DFT results

crystal	space group	case	method	remark	result
aqueous oxidation of the Si-H bond of Si(SiH3)(PH2)(OH)-H (a cluster model of silicon with phosphorus) by H2O2	-	explicit solvation by 3 extra waters, 1 molar etchant, oxidation in more than one elementary step	ωB97M-V/SMD//B3LYP-D4	this method missed its lab check; in ωB97M-V/SMD it lies below a neighboring minimum, so is no barrier from that side	Gibbs energy of the first transition state relative to the separated reactants (Si-O forms and H transfer, 25 °C) 74.2 kJ/mol
hydrogenated a-Si containing 10 atomic percent hydrogen (represented by H₁₂Si₁₀₈)	-	reaction Si-Si + NH3 → Si-NH2 + H-Si of one molecule with one Si-Si bond, at one 2.45 Å bond picked for a low product, with the attacked Si bonded to 1 H and 3 Si, and the leaving Si to 4 Si at angles of 109°, 119° and 122° to the bond	rev-vdW-DF2 on r2SCAN+rVV10 geometries	barely checked against measurements; a learned potential made the glass; other bonds change too; probably about 0.2 eV too low, to judge by coupled cluster on molecules; the highest of 2 saddles; includes the molecule's move from another atom, where it may react more easily	activation barrier (from the molecule's lowest state beside the bond) 2.01 eV
Li + Se system (two neutral atoms in free space)	-	lowest state found, E(AB) − E(A) − E(B)	scalar-relativistic Hartree-Fock	not checked against measurements	interaction energy (0.35 Å apart) 605.2 eV; interaction energy (0.4 Å apart) 446.1 eV; interaction energy (0.45 Å apart) 334.9 eV; interaction energy (0.5 Å apart) 252.4 eV; interaction energy (0.6 Å apart) 145.1 eV; interaction energy (0.7 Å apart) 86.69 eV
aqueous equilibrium [GaF5]²⁻ + F⁻ ⇌ [GaF6]³⁻	-	-	ωB97M-V/C-PCM//B3LYP-D4 with no outer waters	the same calculation in ωB97M-V/SMD missed its lab check	log10 of the binding constant at 25 °C 2.1
RuSi	Pm3̄m, #221	suspended (111)-oriented film, 0.42 nm in thickness,, 5 atomic planes, both outermost planes Si, [101̄] transport at 300 K	RPBE on rescaled r2SCAN geometries	not checked against measurements	ballistic conductance per width (Fermi level shifted by -0.2 eV) 3.88 G₀/nm; ballistic conductance per width (Fermi level shifted by -0.1 eV) 4.15 G₀/nm; ballistic conductance per width (Fermi level shifted by +0.1 eV) 5.03 G₀/nm; ballistic conductance per width (Fermi level shifted by +0.2 eV) 4.15 G₀/nm
amorphous InGaZnO₄ (a-InGaZnO₄)	-	Ga atom (neighbours O at 1.82, 1.84, 1.85 and 1.90 Å; nearest metal Ga at 3.01 Å; 3.55 Å from the defect) at interstitial H (charge +1; as a hydroxyl; nearest metals Ga at 2.4 Å, In at 2.6 Å, Ga at 2.8 Å, Ga at 2.9 Å and Zn at 3.0 Å)	r2SCAN	not checked against measurements; a learned potential made the glass; includes a lasting rearrangement of the glass; without the cell's charged background, about 0.2 eV higher per unit of positive charge; with the core hole its sign may differ	initial-state Ga 1s binding-energy shift (relative to its element's mean in the defect-free film) 0.29 eV; initial-state Ga 1s binding-energy shift (relative to the same atom without the defect) 0.62 eV
zinc-blende ZnS(110), with one H2S for each top Zn, a third of them split into SH and H	-	reaction S-H* + MoO2Cl2 → S-MoO2Cl* + HCl (first ligand exchange), slab model with a 1.22 nm² lateral cell	rev-vdW-DF2//r2SCAN+rVV10	r2SCAN+rVV10 missed its lab check on barriers; the reference surface relaxed to a lower form	activation barrier (from the adsorbed state) 0.76 eV; transition-state energy (relative to the separated reactants) 0.04 eV; reverse barrier (from the adsorbed products) 0.54 eV; overall barrier (largest rise from any state to a later one, desorption included) 0.76 eV
gaseous Al(C9H19N2)2Cl (C9H19N2 has SMILES CCC(=NC(C)C)[N-]C(C)C)	-	from the crystal with space group C2/c, 2 formula units per primitive cell	rev-vdW-DF2	-	dipole moment 5.00 D; mean Al-Cl bond length 2.194 Å; mean Al-N bond length 1.975 Å
a bilayer of α-In2Se3-type In2S3 (fourfold side up) on α-In2Se3-type In2S3 (fourfold side down) in AbBcA BaCcB stacking	-	sites lettered from the bottom, anions in capitals	rev-vdW-DF2	not checked against measurements; a layer's own planes slip at some shifts, so it may keep its form only by symmetry; sensitive to the choice of valence shells	interlayer spacing between the facing atomic planes 2.893 Å
reaction RhH(PF3)4* → RhH(PF3)3* + PF3* on Si-terminated MnP-type RhSi(011) (axes b < a < c) precovered with 5.1 I per nm²	-	slab area 1.58 × 10⁻¹⁴ cm² per cell	RPBE//rev-vdW-DF2	the layer rearranges into a higher form than its reference, and a lower one may exist; the search may have missed a lower arrangement of the layer; the reactant is unbound in this method, so this means little	activation barrier from the adsorbed reactant 2.43 eV
gas-phase dissociation Te(NMe2)(OH) → Te(OH) + NMe2	-	-	B2GP-PLYP-D3(BJ)//ωB97X-D3(BJ)	not checked against measurements	bond dissociation energy at 0 K 2.00 eV
atomic iodine adsorbed on the Si-terminated (210) surface of HfSi (b < c < a setting)	-	-	r2SCAN+rVV10//rev-vdW-DF2	the same calculation in rev-vdW-DF2 missed its lab check	adsorption energy (negative if bound) -2.99 eV; formation energy (against HI(g) and H2(g)) -1.89 eV